## Au2O7Se2 (Pba2)
DFT (r2SCAN) results
formation energy: -0.40 eV per atom

## Tm2LiPS2 (P-3m1)
DFT (r2SCAN) results
formation energy: -2.04 eV per atom

## ZnBa2F6 (I4/mmm)
DFT (r2SCAN) results
formation energy: -3.66 eV per atom

## Bi3YNa6 (Immm)
r²SCAN+rVV10 results
formation energy: -0.53 eV per atom

## CaNa2TeBr2 (I4/mmm)
r²SCAN+rVV10 results
formation energy: -1.80 eV per atom

## SrTl2Cl4 (P4/mmm)
r²SCAN+rVV10 results
formation energy: -1.88 eV per atom

## SrAu2Ge2 (P4/nmm)
DFT (r2SCAN) results
formation energy: -0.51 eV per atom

## Be4SrBaN4 (I422)
DFT (r2SCAN) results
formation energy: -1.17 eV per atom

## AlPtY (P-62m)
DFT (r2SCAN) results
formation energy: -1.21 eV per atom

## Cs2KAsF6 (Fm-3m)
r²SCAN+rVV10 results
formation energy: -2.75 eV per atom

## SiBrCl (P21/m)
r²SCAN+D4 results
formation energy: -0.94 eV per atom

## NaVF3 (Pnma)
r²SCAN+U results
formation energy: -3.01 eV per atom

## Sb3S4Cl (P21)
r²SCAN+rVV10 results
formation energy: -0.45 eV per atom

## SnTi2O6 (C2/m)
DFT (r2SCAN) results
formation energy: -2.79 eV per atom

## InRb3P2 (R-3m)
r²SCAN+rVV10 results
formation energy: -0.41 eV per atom

## NiSrAsH2 (P63/mmc)
DFT (r2SCAN) results
formation energy: -0.60 eV per atom

## InBiBa2Se5 (Cmc21)
HSE06+D3 results
formation energy: -1.44 eV per atom

## LiB3 (I-4m2)
DFT (r2SCAN) results
formation energy: -0.13 eV per atom

## Hg2Ge2O5 (C2)
hybrid DFT (HSE06) results
formation energy: -1.21 eV per atom

## cesium ditungstate (Cs2W2O7) (P-3m1)
DFT (r2SCAN) results
formation energy: -2.29 eV per atom

## Lu3TlRb2O6 (C2/m)
DFT (r2SCAN) results
formation energy: -2.81 eV per atom

## SnYSbO6 (P321)
hybrid DFT (HSE06) results
formation energy: -2.18 eV per atom

## BaO (P63/mmc)
DFT (r2SCAN) results
formation energy: -2.72 eV per atom
observed: BaO (NaCl type, Fm-3m): formation enthalpy = -553.5 kJ/mol (298 K)

## RbReSiN4 (P63)
DFT (r2SCAN) results
formation energy: -0.62 eV per atom

## Be2LiKF6 (P21)
r²SCAN+rVV10 results
formation energy: -3.38 eV per atom

## Sn2AgLi2 (I41/amd)
DFT (r2SCAN) results
formation energy: -0.15 eV per atom

## Rb3Nb3O12B2 (P31m)
DFT (r2SCAN) results
formation energy: -2.73 eV per atom

## Sr4Zr3C10N20 (P2221)
DFT (r2SCAN) results
formation energy: -0.77 eV per atom

## chromium(II) selenide (CrSe) (Cccm)
r²SCAN+rVV10 results
formation energy: -0.55 eV per atom

## Al6Au2Si (P-62m)
DFT-PBEsol results
formation energy: -0.15 eV per atom

## SnGeO3 (R-3)
r²SCAN+rVV10 results
formation energy: -1.72 eV per atom

## InBi2NaS4 (Imma)
r²SCAN+rVV10 results
formation energy: -0.64 eV per atom